Computed values

crystal  symmetry  system  theory  electron affinity (EA) [eV]
Ge3SiO8  P3221  (20-21) surface, ending in O over 3 O, from the bulk band edges  HSE06  4.63
In₂Te₃ (010) surface  Imm2  outermost layer In, subsurface Te, from the bulk band edges  r2SCAN+rVV10  4.62